Computed values

r²SCAN predicts that Mg2AsN3 (Cmce) has a density of 4.056 g/cm³, a mean distance to the nearest neighbour of 1.867 Å, a lattice constant a of 5.369 Å, a lattice constant b of 10.03 Å, a lattice constant c of 10.07 Å and a mean distance from the As site to its 4 nearest neighbours of 1.782 Å.
HSE gives Sr3NiSb2O9 (P-3m1) a density of 6.175 g/cm³, a mean distance to the nearest neighbour of 2.120 Å, a lattice constant a of 5.629 Å, a lattice constant c of 6.950 Å and a mean distance from the Ni site to its 6 nearest neighbours of 2.046 Å.
r²SCAN predicts that Y2Ni3 (Cmce) has a density of 6.794 g/cm³, a mean distance to the nearest neighbour of 2.581 Å, a lattice constant a of 5.081 Å, a lattice constant b of 9.069 Å, a lattice constant c of 7.508 Å and a mean distance from the Y site to its 15 nearest neighbours of 3.110 Å.
GGA-PBEsol gives Fe3Cu2Co2 (C2/m) a density of 8.899 g/cm³, a mean distance to the nearest neighbour of 2.439 Å, a lattice constant a of 11.09 Å, a lattice constant b of 2.488 Å, a lattice constant c of 6.023 Å and a β of the conventional cell of 112.1 °.
r²SCAN gives Sr2Y2CuAgO8 (Amm2) a density of 5.886 g/cm³, a mean distance to the nearest neighbour of 2.059 Å, a lattice constant a of 5.449 Å, a lattice constant b of 5.460 Å and a lattice constant c of 12.37 Å.
GGA-PBEsol predicts that Rh7Ge (Pmm2) has a density of 12.00 g/cm³, a mean distance to the nearest neighbour of 2.665 Å, a lattice constant a of 4.360 Å, a lattice constant b of 5.412 Å, a lattice constant c of 4.652 Å and a mean distance from the Rh site to its 12 nearest neighbours of 2.686 Å.
r²SCAN gives Zr6Ge2N (P-31m) a density of 6.362 g/cm³, a mean distance to the nearest neighbour of 2.414 Å, a lattice constant a of 6.256 Å, a lattice constant c of 5.441 Å and a mean distance from the Ge site to its 6 nearest neighbours of 2.637 Å.
GGA-PBEsol gives CrAg5 (Cmmm) a density of 9.935 g/cm³, a mean distance to the nearest neighbour of 2.840 Å, a lattice constant a of 4.054 Å, a lattice constant b of 12.10 Å, a lattice constant c of 4.030 Å and a mean distance from the Ag site to its 12 nearest neighbours of 2.857 Å.
GGA-PBEsol predicts that Zr2Nb2FeCo (P4212) has a density of 8.226 g/cm³, a mean distance to the nearest neighbour of 2.571 Å, a lattice constant a of 6.124 Å, a lattice constant c of 5.200 Å and a mean distance from the Nb site to its 15 nearest neighbours of 3.025 Å.
rev-vdW-DF2 gives W2V2Se3Te5 (P3m1) a density of 7.965 g/cm³, a mean distance to the nearest neighbour of 2.620 Å, a lattice constant a of 3.465 Å, a lattice constant c of 26.95 Å and a mean distance from the V site to its 6 nearest neighbours of 2.603 Å.
r²SCAN predicts that V2WCr2 (R-3m) has a density of 9.980 g/cm³, a mean distance to the nearest neighbour of 2.546 Å, a lattice constant a of 4.168 Å, a lattice constant c of 12.93 Å and a mean distance from the Cr site to its 8 nearest neighbours of 2.559 Å.
r²SCAN gives Hg3Cd5S7Se (P3m1) a density of 5.825 g/cm³, a mean distance to the nearest neighbour of 2.561 Å, a lattice constant a of 4.201 Å, a lattice constant c of 27.37 Å and a mean distance from the Cd site to its 4 nearest neighbours of 2.565 Å.
HSE predicts that K2AcBiTe4 (P2/m) has a density of 5.382 g/cm³, a mean distance to the nearest neighbour of 3.300 Å, a lattice constant a of 8.140 Å, a lattice constant b of 4.701 Å, a lattice constant c of 8.698 Å and a β of the conventional cell of 108.2 °.
GGA-PBEsol gives Pt3AgRu4 (P2/m) a density of 15.88 g/cm³, a mean distance to the nearest neighbour of 2.659 Å, a lattice constant a of 5.455 Å, a lattice constant b of 2.707 Å, a lattice constant c of 7.771 Å and a β of the conventional cell of 90.50 °.
HSE06+D3 gives C6H8B2Se4 (P-1) a density of 2.326 g/cm³, a mean distance to the nearest neighbour of 1.316 Å, a lattice constant a of 4.396 Å, a lattice constant b of 6.474 Å, a lattice constant c of 10.90 Å and a mean distance from the Se site to its first shell of neighbours of 1.469 Å.
r²SCAN gives CaLaIr3Rh (R-3m) a density of 12.86 g/cm³, a mean distance to the nearest neighbour of 2.837 Å, a lattice constant a of 5.369 Å, a lattice constant c of 26.65 Å and a mean distance from the La site to its 16 nearest neighbours of 3.203 Å.
r²SCAN gives Pb2Cd2SnSe5 (R3m) (ordered R3m structure with 12% unlike-atom pairs) a density of 7.264 g/cm³, a mean distance to the nearest neighbour of 2.940 Å, a lattice constant a of 4.215 Å and a lattice constant c of 102.8 Å.
GGA-PBEsol predicts that Rb3KHg2Pb2 (Pm) has a density of 5.691 g/cm³, a mean distance to the nearest neighbour of 3.325 Å, a lattice constant a of 6.956 Å, a lattice constant b of 6.834 Å, a lattice constant c of 7.109 Å and a β of the conventional cell of 106.4 °.
r²SCAN predicts that CoPtAgAl3 (I4/mmm) has a density of 8.631 g/cm³, a mean distance to the nearest neighbour of 2.577 Å, a lattice constant a of 4.156 Å, a lattice constant c of 19.73 Å and a mean distance from the Pt site to its 8 nearest neighbours of 2.570 Å.
r²SCAN predicts that Ca4Hf3O10 (I4/mmm) has a density of 6.102 g/cm³, a mean distance to the nearest neighbour of 2.146 Å, a lattice constant a of 4.063 Å, a lattice constant c of 28.21 Å and a mean distance from the Ca site to its first shell of neighbours of 2.804 Å.
r²SCAN predicts that Mg6STe5 (P3m1) has a density of 3.561 g/cm³, a mean distance to the nearest neighbour of 2.699 Å, a lattice constant a of 4.482 Å, a lattice constant c of 21.87 Å and a mean distance from the Mg site to its 4 nearest neighbours of 2.745 Å.
r²SCAN gives LiCuVF6 (P312) (remark: doubtful) a density of 4.147 g/cm³, a mean distance to the nearest neighbour of 1.942 Å, a lattice constant a of 4.942 Å, a lattice constant c of 4.457 Å and a mean distance from the Cu site to its 6 nearest neighbours of 2.055 Å.
rev-vdW-DF2 gives Cu3Sn4GeO8 (Pm) (at 3 GPa) a density of 6.232 g/cm³ and a mean distance to the nearest neighbour of 2.011 Å.
GGA-PBEsol gives NaTlIn2ICl3 (Pm) a density of 4.856 g/cm³, a mean distance to the nearest neighbour of 2.882 Å, a lattice constant a of 6.567 Å, a lattice constant b of 4.380 Å, a lattice constant c of 8.620 Å and a β of the conventional cell of 107.8 °.